Formula  Symmetry  Theory  Result
PdV₂  P4/nmm  DFT-r2SCAN  volume per atom 13.9 Å³/atom
HgAsO₃  P3̄1m  r2SCAN with independent particles and HSE06's gap, at long wavelengths  Δn(ω→0) in the IPA 0.254; independent-particle refractive index in the long-wavelength limit 2.01
AuLi₄K₅  P3̄m1  r2SCAN, for the best-conducting or the mean polarisation  lowest plasmon energy (best-conducting or mean polarization) 3.93 eV
Ni₄Ta  I4/m  DFT-r2SCAN  spin polarization of the current (negative for minority spin) 19 %; lowest intraband plasma frequency over all polarization directions 2.79 eV; maximum directional plasma frequency ω_p,max 3.27 eV; ρλ product 11.7 10⁻¹⁶ Ω m²; resistivity × electron MFP, best axis 8.8 10⁻¹⁶ Ω m²; resistivity scaling figure of merit ρ_0 × λ (worst axis) 13.9 10⁻¹⁶ Ω m²
Cs2SnH2Cl4  C2/m  r2SCAN+rVV10  formation energy from the elements -1.40 eV per atom
Al₃LaBr₁₂  P3₁21  DFT-HSE06  calculated VBM–CBM gap 4.85 eV
CeZr2O6  Pca21  DFT-PBEsol  maximum longitudinal piezoelectric constant e_33 0.73 C m⁻²; d_33,max 2.9 pC/N; largest g_33 over all crystal orientations 11.7 mV m/N; largest shear piezoelectric strain constant 5.9 pC/N; hydrostatic piezoelectric strain constant 3.9 pC/N; maximum electromechanical coupling coefficient k_t² 0.7 %
Hg₂SO₄  P2/c  G0W0@r2SCAN (with r2SCAN's spin-orbit coupling added)  calculated lowest direct G₀W₀ quasiparticle gap including SOC 4.95 eV; calculated energy difference between the lowest direct and fundamental quasiparticle gaps (G₀W₀ including spin–orbit coupling) 0.97 eV
TaScSe₂S₂  C2/m  vdW-DF3-opt2  mass per unit volume 5.61 g cm⁻³; E_hull (compound itself excluded from the hull) 79 meV/atom; total density of states (TDOS) at E_F 0.20 per eV per atom
Ge2SiH  P1  r2SCAN+rVV10  m*_DOS,e 0.37 m_0; largest principal value of the conduction-band effective mass tensor 27.98 m_0; interband spacing to the next-higher band at the electron band edge 0.10 eV; hole density-of-states effective mass 0.81 m_0; hole effective mass in the heaviest direction 33.2 m_0; energy separation between the highest and second-highest valence bands at the VBM k-point 0.01 eV
Tl2MoO2F4  Cm  DFT-r2SCAN  formation energy from the elements -2.27 eV per atom
AlLaPbS₄  P2₁  an optimally tuned hybrid (PBE-based, with a spin-orbit correction)  calculated direct–fundamental bandgap difference (optimally tuned hybrid functional) 0.14 eV